Calculated properties

Crystal  Symmetry  System  Method  Remark  Result
HfTe$_2$  P$\bar{3}$m1, no. 164  ε_[1$\bar{1}$00] = -4.5%, uniaxial  r2SCAN+rVV10  without LO-TO splitting  top optical phonon 187 cm-1
Li$_2$PbHfSe$_4$  Pmm2, no. 25  -  PET-OMat-S (machine-learned potential)  -  volume 24.4 Å³/atom